[transition-state theory on optB88-vdW//r2SCAN+rVV10 (no better than guessing on published processes)] bare Mo(110) versus hydroxylated monoclinic ZrO2(-111), with 4.5 bridging OH per nm², initial uptake of MoO2Cl2 after the inhibitor butanal (100 Pa; a full layer wherever it stays), precursor at 10 Pa (remark: r2SCAN+rVV10 missed its lab check on sticking probabilities; first steps on ideal surfaces, not a film's selectivity; this approach missed its lab check on selectivity; uptake on Mo(110) is rough; uptake on ZrO2 is rough): log10[uptake rate on Mo(110) / uptake rate on ZrO₂] at 250 °C = -11.6, log10[uptake rate on Mo(110) / uptake rate on ZrO₂] at 400 °C = -10.2